formula & space group & system & method & remark & result & experiment \\
\hline
D022 Al$_{3}$Nb & - & - & PW91+SOC & - & D(E) averaged from about 0.2 eV below to about 0.2 eV above E$_{F}$ 0.131 states/eV per atom & - \\
C$_{2}$GaSc$_{2}$ & #139 & - & AM05 & - & D(E) averaged from about 0.2 eV below to about 0.2 eV above E$_{F}$ 0.413 states/eV per atom & - \\
GeNa$_{2}$Zn & #216 & - & BLYP & - & D(E) averaged from about 0.2 eV below to about 0.2 eV above E$_{F}$ 0.113 states/eV per atom & - \\
Al$_{2}$AuCo & #225 & at the lattice parameters of CoCuAl$_{2}$ & r2SCAN & - & D(E) averaged from about 0.2 eV below to about 0.2 eV above E$_{F}$ 0.545 states/eV per atom; mean carrier speed at the Fermi energy 4.371 10⁵ m/s; spin polarization near E$_{F}$ -62.78 %; maximum spin magnetic moment on a single atom 0.941 μ_B & - \\
HfZrCN & P3m1 & - & r2SCAN & - & D(E) averaged from about 0.2 eV below to about 0.2 eV above E$_{F}$ 0.285 states/eV per atom; mean carrier speed at the Fermi energy 5.603 10⁵ m/s; directionally averaged bare plasma frequency 4.470 eV; Drude ħω_p (ab-plane component) 3.732 eV; ħω_p,c 5.664 eV; direction-averaged ρλ 14.38 10⁻¹⁶ Ω m² & - \\
AlB2-type B$_{2}$Hf & #191 & at p = 5 GPa & r2SCAN & - & D(E) averaged from about 0.2 eV below to about 0.2 eV above E$_{F}$ 0.096 states/eV per atom & - \\
CaF2-type CoSi$_{2}$ & - & +1.5% axial strain in the [001] direction & r2SCAN & - & D(E) averaged from about 0.2 eV below to about 0.2 eV above E$_{F}$ 0.324 states/eV per atom; mean carrier speed at the Fermi energy 7.806 10⁵ m/s; directionally averaged bare plasma frequency 6.509 eV; Drude ħω_p (ab-plane component) 6.458 eV; ħω_p,c 6.610 eV; direction-averaged ρλ 9.416 10⁻¹⁶ Ω m² & unstrained CoSi2 (Fm-3m): plasma energy 5.8 eV (optical) \\
AlCo & #221 & at the lattice parameters of RuAl & r2SCAN & - & D(E) averaged from about 0.2 eV below to about 0.2 eV above E$_{F}$ 0.573 states/eV per atom; mean carrier speed at the Fermi energy 4.196 10⁵ m/s; spin polarization near E$_{F}$ 39.72 %; maximum spin magnetic moment on a single atom 0.528 μ_B; directionally averaged bare plasma frequency 4.939 eV; direction-averaged ρλ 9.910 10⁻¹⁶ Ω m² & - \\
LaAl2As2 & P-3m1 & - & PBE & - & D(E) averaged from about 0.2 eV below to about 0.2 eV above E$_{F}$ 0.606 states/eV per atom & - \\
θ-TaN & P-6m2 & +3% uniaxial strain along [0001] & PBE & - & D(E) averaged from about 0.2 eV below to about 0.2 eV above E$_{F}$ 0.034 states/eV per atom; elastic strain energy 21.79 meV atom⁻¹; σ (uniaxial, tension positive) 21.09 GPa & - \\
fluorite-type AuIn$_{2}$ & - & - & PBEsol & - & D(E) averaged from about 0.2 eV below to about 0.2 eV above E$_{F}$ 0.347 states/eV per atom; mean carrier speed at the Fermi energy 11.38 10⁵ m/s; VRH shear modulus G 22.47 GPa; E$_{Hill}$ 61.03 GPa; second-order elastic constant C$_{11}$ 96.64 GPa; second-order elastic constant C$_{12}$ 59.08 GPa & - \\
CNNb$_{2}$W$_{2}$ & #99 & - & PBE & - & D(E) averaged from about 0.2 eV below to about 0.2 eV above E$_{F}$ 0.350 states/eV per atom & - \\
AlB2-type B$_{2}$Ti & #191 & - & RPBE & - & D(E) averaged from about 0.2 eV below to about 0.2 eV above E$_{F}$ 0.126 states/eV per atom & - \\
IrO$_{2}$ & #136 & - & PBEsol & - & D(E) averaged from about 0.2 eV below to about 0.2 eV above E$_{F}$ 0.483 states/eV per atom; VRH shear modulus G 103.0 GPa; E$_{Hill}$ 277.2 GPa; second-order elastic constant C$_{11}$ 332.5 GPa; second-order elastic constant C$_{12}$ 281.5 GPa; second-order elastic constant C$_{13}$ 220.2 GPa & - \\
InNTi$_{2}$ MAX phase & - & - & PW91 & - & D(E) averaged from about 0.2 eV below to about 0.2 eV above E$_{F}$ 0.565 states/eV per atom & - \\
fcc Pd & - & (001) in-plane biaxial strain of +2.25% & WC & - & D(E) averaged from about 0.2 eV below to about 0.2 eV above E$_{F}$ 2.105 states/eV per atom; mean carrier speed at the Fermi energy 2.989 10⁵ m/s; directionally averaged bare plasma frequency 7.386 eV; Drude ħω_p (ab-plane component) 7.402 eV; ħω_p,c 7.356 eV; direction-averaged ρλ 4.150 10⁻¹⁶ Ω m² & unstrained Pd (Fm-3m): plasma energy 6.5 eV (crystalline, Drude range up to 0.16 eV, damping 0.16 eV, optical), plasma energy 5.67 eV (from infrared Drude fit, optical) \\
Hf2CuAl & I4/mmm & on the lattice of Ti2CuAl & optB88-vdW & - & D(E) averaged from about 0.2 eV below to about 0.2 eV above E$_{F}$ 0.765 states/eV per atom; mean carrier speed at the Fermi energy 4.825 10⁵ m/s & - \\
Ag$_{2}$CuIn & #119 & - & PBE & - & D(E) averaged from about 0.2 eV below to about 0.2 eV above E$_{F}$ 0.302 states/eV per atom & - \\
D022 Al$_{3}$V & - & uniaxial strain ∥ [110]: +4.5%, transverse dimensions constant & PBE & doubtful & D(E) averaged from about 0.2 eV below to about 0.2 eV above E$_{F}$ 0.215 states/eV per atom & - \\
CY$_{2}$ & #166 & (0001) in-plane biaxial strain of +4.5% & r2SCAN & - & D(E) averaged from about 0.2 eV below to about 0.2 eV above E$_{F}$ 0.800 states/eV per atom; mean carrier speed at the Fermi energy 1.787 10⁵ m/s; elastic strain energy 51.70 meV atom⁻¹; mean in-plane stress (negative in compression) 7.472 GPa & - \\
C$_{2}$Hf$_{2}$NTa & #156 & - & PBE & - & D(E) averaged from about 0.2 eV below to about 0.2 eV above E$_{F}$ 0.269 states/eV per atom & - \\
B2 RuAl & Pm-3m & -2.25% biaxial strain in the (111) plane, other dimensions held & r2SCAN & - & D(E) averaged from about 0.2 eV below to about 0.2 eV above E$_{F}$ 0.709 states/eV per atom; mean carrier speed at the Fermi energy 6.096 10⁵ m/s; directionally averaged bare plasma frequency 8.367 eV; Drude ħω_p (ab-plane component) 8.431 eV; ħω_p,c 8.236 eV; direction-averaged ρλ 5.377 10⁻¹⁶ Ω m² & - \\
Rh$_{2}$Sr & #227 & - & PBEsol & - & D(E) averaged from about 0.2 eV below to about 0.2 eV above E$_{F}$ 1.135 states/eV per atom; VRH shear modulus G 44.85 GPa; E$_{Hill}$ 120.2 GPa; second-order elastic constant C$_{11}$ 175.5 GPa; second-order elastic constant C$_{12}$ 99.94 GPa; second-order elastic constant C$_{44}$ 50.30 GPa & - \\
C$_{2}$TaVW & #160 & - & r2SCAN & - & D(E) averaged from about 0.2 eV below to about 0.2 eV above E$_{F}$ 0.591 states/eV per atom; VRH shear modulus G 155.5 GPa; E$_{Hill}$ 397.4 GPa; second-order elastic constant C$_{11}$ 499.8 GPa; second-order elastic constant C$_{12}$ 146.9 GPa; second-order elastic constant C$_{13}$ 225.6 GPa & - \\